Calculations on Au$_4$In$_7$Sb (Amm2) (2 GPa) with LDA yield a cell volume per atom of 22.4 Å³/atom. With PBEsol, we obtain for Li$_3$MoF$_6$ (Fm$\bar{3}$m) (15 GPa) a cell length a of 7.454 angstrom, a density ρ of 3.701 g/cc, a mean nearest-neighbor separation of 1.959 angstrom and an average Li-site bond length (first coordination sphere) of 2.463 angstrom. Calculations on ScHg3C (Pm-3m) with SCAN yield a density of states within about 0.2 eV of the Fermi energy of 0.483 states/eV per atom. Calculations on Li$_2$Mg$_4$PtNi (R$\bar{3}$m) with PBE yield a cell length a of 4.520 angstrom, a lattice constant c of 22.12 angstrom, a density ρ of 4.645 g/cc and a mean nearest-neighbor separation of 2.747 angstrom. Calculations on Nb2WMo (P2/m) (-1.2% biaxial strain in the (100) plane) with LDA yield a density of states within about 0.2 eV of the Fermi energy of 0.587 states/eV per atom, a mean carrier speed at the Fermi energy of 6.794 10⁵ m/s, a strain energy of 4.037 meV atom⁻¹ and an avg. in-plane stress (+ = tension) of -3.328 GPa. With PBE+D3(BJ), we obtain for ordered CrS$_{0.5}$Se$_{0.5}$ (P4mm) a density ρ of 5.237 g/cc, a mean nearest-neighbor separation of 2.324 angstrom, a cell length a of 3.452 angstrom, a lattice constant c of 5.720 angstrom and a Cr-site bond length averaged over the 8 nearest neighbours of 2.397 angstrom. Calculations on Cd$_2$HgS$_3$ (I$\bar{4}$m2) (-2% biaxial strain parallel to (001)) with PBEsol (remark: without LO-TO splitting) yield a highest-frequency Γ mode without LO–TO splitting of 292 cm^-1. Calculations on TaNbTiN3 (P-6m2) (-1% uniaxial strain along [11-20]) with PBE yield a cell volume per atom of 10.3 Å³/atom. Calculations on PbSiN2 (P3m1) (-1% biaxial strain in the (0001) plane) with PBE+D3(BJ) yield an out-of-plane strain ε$_⊥$ for the (0001) orientation of 0.045 %. With PBEsol, we obtain for Sn2FeNbO6 (P4/mmm) a total magnetic moment per atom of 0.31 μB/atom. With MACE-MPA-0 (machine-learned potential), we obtain for GeCd$_3$Zn$_2$O$_6$ (P3m1) a cell volume per atom of 14.9 Å³/atom. With rev-vdW-DF2, we obtain for GaAlNAs (P3m1) a density of states within about 0.2 eV of the Fermi energy of 0.145 states/eV per atom.